Computed values

Sr4Fe4O11 (P4/mmm, #123), element: Fe / r²SCAN, contact part / Fermi contact field at the iron nucleus 22.3 T
O3-NaFeO2, element: Fe / r²SCAN, contact part / Fermi contact field at the iron nucleus 23.5 T
Na3Li5Fe4O12 (C2, #5), element: Fe / r²SCAN, contact part / Fermi contact field at the iron nucleus 29.7 T
ahrensite (Fe2SiO4), element: Fe / r²SCAN, contact part / Fermi contact field at the iron nucleus 28.0 T